wurtzite LiBr | HSE06@PBE | theoretical minimum direct band gap: 5.971 eV [observed: LiBr (NaCl structure, Fm-3m): band gap 7.6 eV]
AgNiPdSn (Amm2, #38) | PET-OMat-S (machine-learned potential) | Hill shear modulus: 22.82 GPa | VRH Young's modulus: 64.43 GPa | VRH Poisson's ratio: 0.411 | polycrystalline longitudinal sound velocity: 3.893 km/s | speed of sound (shear waves, polycrystal): 1.510 km/s | Debye temperature derived from elastic moduli: 201.3 K
ZnCl2 (R-3m, #166), at the lattice parameters of MnCl2 | LDA+U | electron band mass: 0.35 m_0
Hf3SiO8 (C2/m), -1% biaxial strain in the (010) plane | GLLB-SC | theoretical minimum direct band gap: 5.578 eV
Ba2SnTiO6 (P4mm, #99) | GW (G₀W₀@PBE) | theoretical energy band gap: 3.8 eV
Sn2SiC2 (R3m, #160) | PBEsol | crystallographic density Dx: 5.731 g/cm^3 | average nearest-neighbour interatomic distance: 2.137 Å | cell length a: 3.273 Å | lattice parameter c: 54.26 Å | d_avg (Sn site to first-shell neighbours): 2.883 Å
Na2Be3S4 (P-6m2, #187), -1.2% equibiaxial strain in (0001) | HSE06@PBE | theoretical minimum direct band gap: 3.409 eV
VFeC (P3m1, #156) | SevenNet-0 (machine-learned potential) (remark: without LO-TO splitting) | maximum zone-center phonon frequency (no LO-TO splitting): 531 cm^-1